Relaxed structures from a DFT study of In on S's site in free-standing monolayer 1T-SnS2

They can include metastable forms and reference structures, such as a clean host or a free molecule. Learned potentials proposed many of the starting structures, and made any amorphous part.

A slab (InS71Sn36, charge -2, net moment 1 μB), relaxed in HSE06:
108
Lattice="21.9573 0 0 -10.9787 19.0156 0 0 0 19" pbc="T T F"
S 1.923 1.063 7.294
S 3.875 4.353 7.283
S 19.856 0.949 7.443
S 0.037 4.307 7.379
S 5.5 1.054 7.483
S 9.157 1.053 7.538
S 7.379 4.257 7.496
S 1.842 7.432 7.485
S 5.542 7.437 7.504
S -0.005 10.579 7.518
S 3.665 10.586 7.543
S -5.497 13.72 7.549
S -1.84 13.73 7.534
S -7.35 16.884 7.548
S -3.656 16.895 7.516
S -0.017 16.909 7.549
S 12.796 1.055 7.603
S 11.024 4.24 7.586
S -1.863 7.38 7.551
S 9.188 7.417 7.567
S 12.837 7.38 7.615
S 16.488 7.354 7.641
S -3.676 10.562 7.551
S 7.352 10.598 7.587
S 10.98 10.588 7.607
S 14.646 10.563 7.588
S 1.825 13.723 7.551
S 5.479 13.729 7.606
S 12.79 13.756 7.625
S 3.645 16.896 7.602
S 16.41 1.047 7.668
S 14.669 4.219 7.667
S 9.151 13.754 7.655
S 7.27 16.863 7.673
S 10.964 16.884 7.656
S 18.379 4.157 7.801
Sn 2 3.309 8.454
Sn -0.095 0.184 8.72
Sn 3.636 -0.001 8.941
Sn 5.534 3.177 8.889
Sn -0.009 6.312 8.94
Sn 3.681 6.395 8.902
Sn 9.162 3.176 9.004
Sn 10.998 6.344 9.044
Sn 7.343 6.354 8.973
Sn -5.478 9.499 9.034
Sn -1.824 9.491 8.993
Sn 1.828 9.515 8.959
Sn 5.502 9.524 9.008
Sn 9.163 9.519 9.043
Sn -7.315 12.68 9.029
Sn -3.665 12.672 8.993
Sn -0.009 12.672 8.982
Sn 3.65 12.674 9.019
Sn -1.841 15.845 8.982
Sn 1.812 15.841 9.015
Sn -5.498 15.854 8.998
Sn -3.658 19.013 8.955
Sn -0.012 19.013 9.016
Sn 12.81 3.165 9.072
Sn -3.624 6.308 9.127
Sn 14.661 6.327 9.102
Sn 12.818 9.51 9.057
Sn 7.312 12.682 9.071
Sn 10.98 12.691 9.083
Sn 5.461 15.832 9.092
Sn -9.156 15.873 9.104
Sn 3.632 19.004 9.084
Sn 7.278 19.005 9.118
Sn 16.478 3.139 9.173
Sn 9.119 15.865 9.153
Sn -1.749 3.064 9.34
S 3.532 2.196 10.227
S 1.876 5.188 10.257
S 7.266 2.125 10.411
S 5.474 5.274 10.354
S 0.056 8.446 10.405
S 3.656 8.423 10.421
S -1.826 11.628 10.439
S 1.82 11.609 10.44
S -3.649 14.788 10.442
S -0.033 14.774 10.446
S -5.463 18.02 10.405
S -1.85 17.962 10.437
S 10.942 2.101 10.486
S 9.135 5.302 10.46
S 12.789 5.289 10.524
S 7.329 8.432 10.461
S 10.969 8.445 10.501
S -3.662 8.489 10.49
S 14.654 8.463 10.516
S -5.476 11.625 10.467
S 5.466 11.603 10.49
S 9.15 11.604 10.519
S 12.823 11.63 10.508
S -7.293 14.757 10.481
S 3.618 14.752 10.497
S 1.773 17.949 10.493
S 5.402 17.917 10.542
S 14.551 2.102 10.559
S 16.461 5.301 10.59
S -1.754 5.507 10.588
S 7.271 14.721 10.557
S 10.992 14.782 10.558
S -8.869 17.867 10.599
S 18.111 1.981 10.686
S 8.918 17.841 10.688
In 0.029 0.513 11.717

A slab (InS71Sn36, charge -2, net moment 1 μB), relaxed in HSE06:
108
Lattice="21.9573 0 0 -10.9787 19.0156 0 0 0 19" pbc="T T F"
S 1.998 0.977 7.329
S 19.89 0.92 7.405
S 0.025 4.444 7.376
S 3.753 4.283 7.52
S 5.519 1.05 7.583
S 9.161 1.061 7.604
S 12.801 1.056 7.632
S 7.341 4.235 7.614
S 10.996 4.231 7.642
S -1.864 7.44 7.6
S 5.512 7.418 7.618
S 9.164 7.404 7.646
S 1.859 7.464 7.574
S -3.67 10.579 7.612
S -0.005 10.594 7.584
S 3.678 10.589 7.614
S -5.491 13.731 7.624
S -1.835 13.738 7.594
S 1.833 13.738 7.604
S -7.316 16.865 7.64
S -3.654 16.888 7.59
S -0.001 16.905 7.597
S 3.647 16.89 7.631
S 16.425 1.051 7.668
S 14.666 4.221 7.687
S 12.824 7.393 7.666
S 16.479 7.376 7.674
S 7.334 10.577 7.659
S 10.985 10.573 7.674
S 14.636 10.562 7.654
S 5.487 13.728 7.655
S 9.154 13.748 7.713
S 12.798 13.745 7.695
S 10.972 16.834 7.693
S 7.29 16.851 7.699
S 18.343 4.194 7.76
Sn -0.038 0.178 8.68
Sn 1.812 3.228 8.747
Sn 3.641 0.009 9.038
Sn 7.319 -0.001 9.038
Sn 5.478 3.156 9.044
Sn -0.002 6.34 9.001
Sn 3.642 6.357 9.04
Sn 1.832 9.521 9.039
Sn -0.002 12.68 9.037
Sn -1.833 15.851 9.037
Sn 10.977 0.002 9.059
Sn 18.297 0.004 9.117
Sn 9.149 3.17 9.071
Sn 12.819 3.165 9.101
Sn -3.617 6.32 9.139
Sn 7.315 6.336 9.075
Sn 10.989 6.338 9.1
Sn 14.665 6.325 9.13
Sn -5.476 9.503 9.09
Sn -1.826 9.508 9.052
Sn 5.489 9.512 9.084
Sn 9.155 9.509 9.111
Sn 12.816 9.505 9.114
Sn -7.312 12.68 9.102
Sn -3.661 12.678 9.057
Sn 3.659 12.679 9.074
Sn 7.315 12.68 9.127
Sn 10.98 12.688 9.145
Sn 1.827 15.85 9.054
Sn 5.478 15.842 9.126
Sn -5.49 15.854 9.078
Sn 3.655 19.012 9.099
Sn -1.697 3.115 9.203
Sn 16.506 3.141 9.168
Sn -9.145 15.873 9.172
Sn 9.131 15.871 9.197
S 3.661 2.101 10.447
S 1.833 5.321 10.445
S 7.32 2.123 10.5
S 10.958 2.11 10.526
S 5.481 5.281 10.494
S 9.146 5.284 10.531
S 7.321 8.442 10.539
S -3.665 8.494 10.535
S 0.024 8.484 10.473
S 3.671 8.458 10.51
S -5.475 11.622 10.532
S -1.825 11.634 10.498
S 1.825 11.63 10.502
S 5.474 11.603 10.548
S -3.644 14.79 10.506
S -0.009 14.79 10.492
S 3.625 14.771 10.536
S -5.442 17.974 10.489
S -1.825 17.959 10.494
S 1.796 17.95 10.521
S 14.584 2.113 10.567
S 12.798 5.286 10.559
S 16.468 5.293 10.597
S -1.777 5.495 10.599
S 10.98 8.444 10.558
S 14.641 8.457 10.559
S 9.151 11.599 10.578
S 12.818 11.607 10.569
S -7.282 14.749 10.557
S 7.286 14.729 10.599
S 10.984 14.777 10.614
S 5.423 17.934 10.554
S 18.149 1.998 10.656
S -8.876 17.849 10.674
S 8.913 17.839 10.715
In 0.026 0.563 11.671

A slab (InS71Sn36, charge +2, net moment 1 μB), relaxed in r2SCAN+rVV10:
108
Lattice="21.931 0 0 -10.9655 18.9928 0 0 0 19" pbc="T T F"
S 3.802 4.289 6.791
S 18.119 4.285 6.809
S -0.005 4.121 6.908
S -1.84 7.372 6.931
S 1.832 7.375 6.924
S 5.514 7.416 6.945
S 1.849 1.042 6.973
S 5.492 1.043 6.994
S 16.427 1.034 7.015
S 20.085 1.044 6.999
S 9.137 1.055 7.007
S 12.767 1.065 7
S 7.351 4.226 6.963
S 10.959 4.231 6.996
S 14.572 4.226 6.975
S 9.15 7.404 6.989
S 12.775 7.409 6.997
S 16.408 7.421 6.96
S -0.001 10.547 6.982
S -3.664 10.552 6.998
S 3.661 10.553 6.991
S 7.322 10.556 6.996
S 10.961 10.582 7.033
S 14.602 10.579 7.021
S -5.491 13.721 7.036
S -1.828 13.713 7.016
S 1.836 13.718 7.019
S 5.5 13.718 7.033
S -3.658 16.872 7.023
S 0 16.878 7.018
S 3.657 16.89 7.027
S 9.134 13.746 7.072
S 12.773 13.753 7.074
S -7.321 16.874 7.051
S 7.321 16.88 7.061
S 10.961 16.949 7.133
Sn 2.053 3.242 8.114
Sn 19.879 3.251 8.128
Sn 5.553 3.164 8.411
Sn 16.367 3.177 8.425
Sn -0.001 6.326 8.365
Sn 7.329 6.341 8.433
Sn 3.69 6.365 8.37
Sn 14.593 6.352 8.444
Sn 18.232 6.375 8.383
Sn -1.83 9.496 8.438
Sn 1.821 9.491 8.433
Sn 5.487 9.494 8.45
Sn 14.555 0.018 8.462
Sn 18.256 0.007 8.481
Sn 9.149 3.171 8.467
Sn 12.758 3.182 8.469
Sn 10.96 6.342 8.469
Sn 9.145 9.494 8.479
Sn 12.788 9.508 8.488
Sn 16.435 9.514 8.464
Sn 3.644 12.648 8.481
Sn 7.308 12.614 8.478
Sn -7.307 12.665 8.512
Sn -3.654 12.658 8.485
Sn -0.006 12.655 8.475
Sn 10.971 12.662 8.533
Sn -5.468 15.821 8.508
Sn -1.828 15.819 8.488
Sn 1.808 15.82 8.49
Sn 5.456 15.816 8.471
Sn 9.142 15.822 8.54
Sn -7.272 18.978 8.491
Sn -3.638 18.983 8.477
Sn -0.019 18.99 8.479
Sn 0.053 0.004 8.59
Sn -9.111 15.825 8.568
S 3.593 2.176 9.834
S 18.326 2.171 9.848
S -1.814 5.157 9.77
S 1.809 5.157 9.759
S 7.302 2.122 9.931
S 10.961 2.114 9.946
S 14.616 2.117 9.935
S 5.459 5.27 9.858
S 9.126 5.284 9.927
S 12.795 5.284 9.933
S 16.462 5.273 9.873
S -3.64 8.406 9.903
S -0.002 8.381 9.879
S 3.635 8.404 9.892
S 7.297 8.434 9.922
S 10.961 8.443 9.949
S 14.627 8.436 9.935
S -1.821 11.577 9.935
S 1.821 11.578 9.933
S 5.473 11.59 9.944
S -5.47 11.59 9.959
S 9.12 11.605 9.97
S 12.795 11.606 9.982
S -7.286 14.764 10
S -3.643 14.763 9.965
S 0.002 14.759 9.956
S 3.658 14.773 9.954
S 7.282 14.778 9.994
S 10.952 14.788 10.016
S -9.042 17.933 10.038
S -1.822 17.936 9.955
S 1.822 17.942 9.951
S 5.47 17.948 9.97
S -5.46 17.955 9.963
S 9.031 17.92 10.059
In 7.207 16.838 12.209

A slab (InS71Sn36, charge +2, net moment 1 μB), relaxed in rev-vdW-DF2:
108
Lattice="22.0974 0 0 -11.0487 19.1369 0 0 0 19" pbc="T T F"
S 3.833 4.325 6.754
S 18.253 4.325 6.764
S 1.862 1.052 6.935
S -0.003 4.167 6.857
S 7.407 4.258 6.932
S 14.68 4.26 6.939
S -1.856 7.437 6.897
S 1.849 7.439 6.889
S 5.558 7.473 6.913
S 16.531 7.482 6.929
S 16.554 1.044 6.97
S 5.533 1.052 6.96
S 9.206 1.064 6.977
S 12.862 1.075 6.964
S 20.243 1.056 6.954
S 11.041 4.263 6.966
S 9.22 7.458 6.958
S 12.872 7.465 6.968
S -3.692 10.635 6.972
S -0.001 10.63 6.953
S 3.689 10.634 6.958
S 7.378 10.632 6.962
S 11.046 10.656 7
S 14.715 10.657 6.993
S -5.531 13.824 7.009
S -1.843 13.818 6.99
S 1.848 13.822 6.985
S 5.54 13.818 6.991
S 9.203 13.842 7.028
S 12.875 13.85 7.036
S -7.373 17 7.015
S -3.685 17 6.993
S -0.002 17.007 6.986
S 3.682 17.017 6.984
S 7.378 17.008 7.01
S 11.049 17.055 7.074
Sn 2.068 3.274 8.088
Sn 20.03 3.285 8.092
Sn -0.001 6.379 8.343
Sn 14.667 0.018 8.438
Sn 5.596 3.189 8.397
Sn 16.492 3.202 8.402
Sn 3.719 6.416 8.355
Sn 7.384 6.389 8.422
Sn 14.704 6.4 8.432
Sn 18.37 6.427 8.366
Sn -1.844 9.571 8.429
Sn 1.836 9.566 8.421
Sn 5.529 9.567 8.437
Sn 5.499 15.937 8.442
Sn 18.394 0.008 8.453
Sn 9.218 3.195 8.457
Sn 12.856 3.206 8.455
Sn 11.044 6.389 8.459
Sn 9.214 9.565 8.466
Sn 12.885 9.579 8.478
Sn 16.56 9.586 8.458
Sn 3.672 12.745 8.465
Sn 7.363 12.708 8.458
Sn -7.361 12.758 8.502
Sn -3.681 12.755 8.479
Sn -0.005 12.753 8.465
Sn 11.055 12.754 8.513
Sn -9.178 15.938 8.543
Sn -5.51 15.941 8.496
Sn -1.842 15.94 8.479
Sn 1.823 15.941 8.472
Sn 9.211 15.935 8.506
Sn -10.999 19.113 8.549
Sn -7.327 19.123 8.474
Sn -3.666 19.127 8.466
Sn -0.019 19.134 8.465
S 3.616 2.196 9.832
S 18.47 2.192 9.836
S -1.825 5.193 9.764
S 1.82 5.196 9.757
S 7.356 2.139 9.939
S 14.731 2.132 9.934
S 5.5 5.311 9.864
S 9.195 5.322 9.935
S 12.894 5.322 9.94
S 16.589 5.31 9.874
S -0.001 8.445 9.884
S -3.666 8.468 9.912
S 3.664 8.468 9.899
S 7.352 8.498 9.929
S 14.737 8.498 9.945
S -1.833 11.666 9.946
S 1.838 11.668 9.939
S 5.516 11.68 9.947
S 11.046 2.129 9.952
S 11.044 8.506 9.957
S -5.511 11.678 9.972
S 9.189 11.693 9.971
S 12.889 11.692 9.988
S -7.346 14.878 10.004
S -3.672 14.878 9.975
S 0.005 14.874 9.963
S 3.69 14.889 9.952
S 7.34 14.894 9.983
S 11.033 14.899 10.008
S -9.109 18.064 10.036
S -5.505 18.093 9.969
S -1.835 18.074 9.962
S 1.84 18.079 9.951
S 5.517 18.084 9.959
S 9.097 18.052 10.046
In 7.258 16.971 12.246

A slab (InS71Sn36, charge +1), relaxed in rev-vdW-DF2:
108
Lattice="22.0974 0 0 -11.0487 19.1369 0 0 0 19" pbc="T T F"
S 3.861 4.321 7.02
S 18.236 4.318 7.019
S 0.016 4.153 7.065
S -1.86 7.426 7.142
S 1.862 7.432 7.136
S 20.184 1.013 7.21
S 7.417 4.257 7.221
S 14.659 4.272 7.197
S 5.573 7.484 7.191
S 16.527 7.483 7.197
S -3.693 10.63 7.244
S 0 10.618 7.215
S 3.695 10.632 7.235
S 1.885 1.011 7.254
S 5.538 1.035 7.271
S 9.215 1.06 7.268
S 12.876 1.063 7.261
S 16.558 1.052 7.255
S 11.042 4.265 7.253
S 9.225 7.476 7.251
S 12.868 7.481 7.251
S 7.39 10.672 7.279
S 11.052 10.685 7.316
S 14.709 10.676 7.291
S -5.533 13.827 7.313
S -1.845 13.807 7.268
S 1.845 13.808 7.262
S 5.534 13.827 7.299
S -3.688 16.986 7.289
S -0.001 16.997 7.266
S 3.688 16.988 7.274
S 7.392 16.979 7.347
S 9.241 13.882 7.375
S 12.865 13.903 7.4
S -7.384 16.994 7.366
S 11.036 17.215 7.615
Sn 2.082 3.236 8.322
Sn 20.05 3.229 8.274
Sn 16.461 3.202 8.639
Sn 0.007 6.349 8.562
Sn 3.728 6.404 8.61
Sn 18.375 6.405 8.614
Sn 5.604 3.178 8.686
Sn 9.224 3.192 8.747
Sn 12.857 3.194 8.739
Sn 7.39 6.395 8.705
Sn 11.045 6.397 8.743
Sn 14.7 6.403 8.7
Sn -5.536 9.585 8.731
Sn -1.838 9.557 8.687
Sn 1.842 9.556 8.681
Sn 5.537 9.582 8.722
Sn 0.001 12.745 8.736
Sn 3.649 19.122 8.743
Sn 9.215 9.591 8.769
Sn 12.883 9.593 8.774
Sn 3.681 12.75 8.751
Sn -7.365 12.777 8.817
Sn -3.679 12.751 8.762
Sn 7.366 12.769 8.801
Sn -5.513 15.943 8.815
Sn -1.837 15.933 8.76
Sn 1.835 15.934 8.752
Sn 5.511 15.941 8.798
Sn -7.337 19.117 8.816
Sn -3.658 19.121 8.758
Sn -0.005 19.123 8.751
Sn 7.344 19.111 8.757
Sn 11.055 12.782 8.86
Sn 9.214 15.951 8.917
Sn -9.194 15.99 8.957
Sn 0.052 0.198 9.148
S -1.806 5.134 9.972
S 1.811 5.163 9.987
S 3.632 2.221 10.129
S 18.5 2.198 10.123
S 5.503 5.314 10.137
S 16.595 5.295 10.125
S 0 8.409 10.124
S 7.372 2.145 10.231
S 11.051 2.128 10.239
S 14.735 2.154 10.21
S 9.201 5.327 10.219
S 12.898 5.326 10.213
S -3.655 8.441 10.167
S 3.657 8.448 10.16
S 7.352 8.496 10.216
S 11.049 8.504 10.248
S 14.748 8.489 10.222
S -1.827 11.644 10.213
S 1.832 11.646 10.207
S 5.498 11.663 10.246
S 0.004 14.86 10.236
S -1.823 18.068 10.246
S 1.824 18.07 10.239
S 5.47 18.114 10.244
S -5.494 11.658 10.258
S 9.194 11.685 10.295
S 12.905 11.682 10.305
S -7.312 14.854 10.342
S -3.654 14.865 10.266
S 3.661 14.87 10.255
S 7.323 14.859 10.317
S -5.465 18.098 10.279
S 11.044 14.885 10.403
S -8.998 18.043 10.461
S 8.911 18.011 10.488
In 20.636 1.225 11.981

A slab (InS71Sn36, net moment 1 μB), relaxed in r2SCAN+rVV10:
108
Lattice="21.931 0 0 -10.9655 18.9928 0 0 0 19" pbc="T T F"
S 1.93 1.061 7.249
S 3.852 4.322 7.215
S 19.891 0.978 7.297
S 0.033 4.212 7.279
S 5.501 1.044 7.434
S 7.377 4.234 7.435
S -1.849 7.381 7.417
S 1.839 7.396 7.388
S 5.533 7.434 7.428
S -0.009 10.553 7.448
S 12.775 1.05 7.513
S 16.395 1.04 7.516
S 9.147 1.056 7.486
S 10.984 4.225 7.502
S 14.616 4.216 7.513
S 18.245 4.21 7.47
S 9.167 7.408 7.489
S 12.8 7.395 7.512
S 16.439 7.379 7.492
S -3.664 10.548 7.473
S 3.666 10.558 7.472
S 7.331 10.579 7.51
S 10.973 10.574 7.53
S 14.611 10.562 7.511
S -5.489 13.717 7.501
S -1.836 13.709 7.484
S 1.823 13.709 7.492
S 5.476 13.711 7.525
S -7.324 16.857 7.502
S -3.661 16.863 7.479
S -0.007 16.875 7.494
S 3.638 16.863 7.517
S 9.149 13.752 7.566
S 12.773 13.75 7.555
S 7.288 16.844 7.553
S 10.954 16.933 7.596
Sn 2.022 3.263 8.431
Sn -0.068 0.22 8.753
Sn 20.059 3.107 8.845
Sn 5.542 3.168 8.845
Sn -0.006 6.307 8.827
Sn 3.685 6.371 8.829
Sn -3.649 6.317 8.936
Sn 7.334 6.344 8.915
Sn -1.825 9.481 8.911
Sn 1.823 9.492 8.898
Sn 5.494 9.511 8.943
Sn -0.006 12.651 8.941
Sn -7.316 18.985 8.902
Sn -3.646 18.983 8.929
Sn 16.427 3.145 8.98
Sn 9.156 3.168 8.952
Sn 12.79 3.162 8.983
Sn 10.978 6.337 8.971
Sn 14.626 6.327 8.975
Sn -5.48 9.493 8.954
Sn 9.148 9.509 8.979
Sn 12.797 9.503 8.985
Sn -7.31 12.669 8.983
Sn -3.658 12.654 8.952
Sn 3.647 12.655 8.964
Sn 7.307 12.671 9.001
Sn 10.965 12.676 9.02
Sn -5.484 15.827 8.969
Sn -1.833 15.819 8.951
Sn 1.815 15.816 8.967
Sn 5.462 15.814 9.01
Sn -9.149 15.856 9.043
Sn -0.007 18.984 8.966
Sn 3.627 18.978 8.986
Sn 7.268 18.975 8.975
Sn 9.124 15.848 9.06
S 3.526 2.19 10.211
S 1.835 5.14 10.179
S 5.459 5.263 10.314
S 0.02 8.393 10.339
S 7.279 2.128 10.385
S 10.943 2.109 10.438
S 18.236 2.078 10.442
S -1.776 5.297 10.351
S 9.125 5.281 10.413
S 12.791 5.281 10.444
S 16.464 5.269 10.426
S -3.636 8.426 10.395
S 3.645 8.398 10.364
S 7.302 8.427 10.412
S 10.966 8.44 10.445
S 14.632 8.44 10.437
S -5.468 11.594 10.429
S -1.823 11.579 10.4
S 1.817 11.575 10.401
S 5.462 11.578 10.439
S 3.624 14.747 10.449
S -3.652 14.768 10.424
S -0.014 14.754 10.42
S -1.837 17.937 10.418
S 1.795 17.925 10.443
S -5.467 17.978 10.392
S 14.595 2.113 10.455
S 9.135 11.598 10.467
S 12.802 11.604 10.462
S 7.281 14.737 10.487
S -7.286 14.759 10.453
S 10.964 14.784 10.504
S -8.945 17.898 10.526
S 5.431 17.932 10.455
S 8.959 17.877 10.558
In 0.008 0.57 11.785

A slab (InS71Sn36, net moment 1 μB), relaxed in rev-vdW-DF2:
108
Lattice="22.0974 0 0 -11.0487 19.1369 0 0 0 19" pbc="T T F"
S 3.889 4.358 7.138
S 20.057 0.977 7.226
S 1.947 1.067 7.192
S 0.04 4.235 7.199
S -1.864 7.439 7.332
S 1.851 7.448 7.308
S 5.575 7.492 7.349
S 5.546 1.053 7.366
S 9.217 1.067 7.416
S 12.872 1.059 7.439
S 16.523 1.051 7.437
S 7.436 4.267 7.363
S 11.064 4.258 7.426
S 14.718 4.252 7.427
S 18.346 4.262 7.351
S 16.557 7.444 7.402
S 9.234 7.465 7.407
S 12.893 7.455 7.426
S -3.69 10.632 7.394
S -0.011 10.633 7.371
S 3.693 10.639 7.393
S 14.721 10.649 7.427
S 7.384 10.664 7.427
S 11.055 10.66 7.444
S -5.529 13.826 7.424
S -1.848 13.815 7.409
S 1.837 13.816 7.416
S 5.517 13.819 7.445
S -7.378 16.989 7.433
S -3.689 16.994 7.409
S -0.005 17.006 7.422
S 3.666 16.994 7.44
S 9.22 13.864 7.485
S 12.869 13.86 7.475
S 7.35 16.981 7.478
S 11.038 17.077 7.535
Sn 2.055 3.288 8.371
Sn 20.173 3.154 8.714
Sn -0.059 0.216 8.752
Sn 5.591 3.194 8.797
Sn -0.006 6.356 8.764
Sn 3.715 6.422 8.77
Sn 1.836 9.564 8.841
Sn 9.227 3.195 8.9
Sn 12.884 3.19 8.926
Sn 16.539 3.175 8.909
Sn 7.391 6.396 8.857
Sn 11.059 6.39 8.909
Sn 14.732 6.381 8.907
Sn 18.412 6.374 8.859
Sn -5.524 9.57 8.891
Sn -1.84 9.554 8.85
Sn 5.535 9.585 8.881
Sn 9.217 9.585 8.914
Sn 12.892 9.579 8.918
Sn -0.006 12.748 8.884
Sn -7.365 12.768 8.922
Sn -3.686 12.752 8.894
Sn 3.675 12.753 8.904
Sn 7.361 12.77 8.938
Sn -5.524 15.949 8.916
Sn -1.845 15.94 8.898
Sn 1.83 15.938 8.911
Sn -7.364 19.134 8.853
Sn -3.671 19.129 8.88
Sn -0.006 19.13 8.913
Sn 3.655 19.125 8.928
Sn 7.324 19.125 8.92
Sn 11.048 12.775 8.956
Sn 5.505 15.939 8.951
Sn -9.217 15.976 8.988
Sn 9.194 15.968 9.004
S 1.846 5.171 10.136
S 3.552 2.212 10.183
S -1.795 5.319 10.288
S 5.502 5.31 10.279
S 0.014 8.449 10.299
S -3.663 8.483 10.348
S 3.673 8.461 10.324
S 7.34 2.148 10.356
S 11.028 2.127 10.404
S 14.714 2.136 10.414
S 18.389 2.116 10.384
S 9.196 5.327 10.375
S 12.89 5.329 10.401
S 16.589 5.312 10.372
S 7.356 8.496 10.369
S 11.05 8.509 10.399
S 14.739 8.506 10.39
S -5.51 11.683 10.388
S -1.837 11.665 10.361
S 1.831 11.664 10.362
S 5.503 11.667 10.396
S 9.204 11.69 10.422
S 12.898 11.694 10.417
S 7.339 14.85 10.446
S -7.342 14.87 10.416
S -3.68 14.879 10.389
S -0.011 14.867 10.384
S 3.653 14.861 10.41
S -5.506 18.116 10.362
S -1.847 18.075 10.386
S 1.812 18.063 10.407
S 5.476 18.08 10.417
S 11.046 14.895 10.466
S -8.998 18.027 10.504
S 9.014 18.005 10.533
In 0.015 0.483 11.862

A slab (InS71Sn36, charge -1), relaxed in rev-vdW-DF2:
108
Lattice="22.0974 0 0 -11.0487 19.1369 0 0 0 19" pbc="T T F"
S 1.957 1.096 7.251
S 3.897 4.382 7.262
S 19.983 0.982 7.396
S 0.039 4.31 7.371
S 5.541 1.064 7.461
S 9.218 1.072 7.533
S 7.441 4.274 7.486
S -1.872 7.436 7.536
S 1.844 7.471 7.474
S 5.575 7.499 7.492
S 9.243 7.461 7.549
S -3.685 10.625 7.542
S -0.019 10.64 7.514
S 3.696 10.646 7.535
S -5.526 13.819 7.535
S -1.851 13.818 7.531
S 1.835 13.821 7.544
S -7.378 16.983 7.515
S -3.689 16.994 7.508
S -0.008 17.012 7.544
S 12.873 1.06 7.586
S 16.513 1.064 7.63
S 14.772 4.244 7.639
S 11.082 4.257 7.572
S 12.919 7.438 7.593
S 16.594 7.4 7.616
S 11.062 10.645 7.581
S 14.735 10.623 7.569
S 7.384 10.657 7.568
S 5.51 13.815 7.582
S 9.209 13.846 7.612
S 12.874 13.835 7.585
S 3.656 17.001 7.582
S 7.326 16.979 7.626
S 11.029 16.978 7.58
S 18.496 4.181 7.755
Sn 2.021 3.325 8.458
Sn -0.093 0.163 8.701
Sn 3.66 0.005 8.927
Sn 5.572 3.202 8.903
Sn 3.705 6.434 8.919
Sn 9.223 3.196 9.025
Sn -0.01 6.353 8.962
Sn 7.389 6.396 8.991
Sn -1.837 9.549 9.015
Sn 1.837 9.575 8.985
Sn 5.535 9.587 9.026
Sn -7.362 12.762 9.039
Sn -3.688 12.751 9.018
Sn -0.008 12.752 9.011
Sn 3.673 12.758 9.039
Sn -1.852 15.946 9.009
Sn 1.828 15.944 9.038
Sn -5.533 15.955 9.009
Sn -3.682 19.134 8.98
Sn -0.009 19.134 9.04
Sn 18.375 -0.001 9.096
Sn 12.897 3.185 9.085
Sn -3.646 6.34 9.13
Sn 11.07 6.385 9.058
Sn 14.757 6.366 9.108
Sn -5.511 9.556 9.05
Sn 9.221 9.581 9.053
Sn 12.901 9.569 9.065
Sn 7.36 12.767 9.076
Sn 11.049 12.771 9.078
Sn 5.501 15.939 9.092
Sn -9.222 15.973 9.078
Sn 9.182 15.967 9.121
Sn 3.66 19.129 9.094
Sn 16.589 3.162 9.167
Sn -1.755 3.074 9.303
S 3.519 2.215 10.262
S 1.881 5.189 10.297
S 5.509 5.307 10.405
S -5.52 18.125 10.446
S 11.002 2.124 10.537
S 7.319 2.151 10.463
S 9.192 5.322 10.507
S -3.676 8.532 10.535
S 0.043 8.495 10.462
S 3.691 8.476 10.473
S 7.363 8.494 10.507
S 11.049 8.508 10.542
S -5.515 11.703 10.519
S -1.839 11.688 10.497
S 1.835 11.685 10.498
S 5.505 11.669 10.536
S 12.898 11.696 10.543
S -7.347 14.875 10.511
S -3.692 14.893 10.495
S -0.022 14.876 10.504
S 3.643 14.856 10.544
S -1.862 18.079 10.495
S 1.793 18.057 10.545
S 14.666 2.126 10.598
S 12.875 5.325 10.568
S 16.571 5.321 10.624
S -1.76 5.519 10.625
S 14.734 8.519 10.557
S 9.212 11.684 10.554
S 7.345 14.836 10.582
S 11.051 14.892 10.571
S -8.962 18.009 10.595
S 5.463 18.042 10.573
S 18.239 2 10.705
S 9.018 17.977 10.672
In 0.033 0.584 11.749
